stepped Au(100) surface with a single Al adatom at a close-packed step | transition-state theory on PBEsol with r2SCAN+rVV10's prefactor (remark: the same calculation in r2SCAN+rVV10 missed its lab check on barriers) | hop frequency per pathway on the terrace at 25 °C 7.5e-05 s⁻¹ | hop frequency per pathway on the terrace at 100 °C 0.20 s⁻¹ | hop frequency per pathway on the terrace at 250 °C 1500 s⁻¹ | hop frequency per pathway on the terrace at 400 °C 220000 s⁻¹
stepped Ni(100) surface with a single Nb adatom at a close-packed step | transition-state theory on RPBE (remark: the same calculation in r2SCAN+rVV10 missed its lab check on barriers; the adatom is metastable, as it's lower once it enters or rearranges the surface) | hop frequency per pathway on the terrace at 25 °C 0.00036 s⁻¹ | hop frequency per pathway on the terrace at 100 °C 0.57 s⁻¹ | hop frequency per pathway on the terrace at 250 °C 2500 s⁻¹ | hop frequency per pathway on the terrace at 400 °C 260000 s⁻¹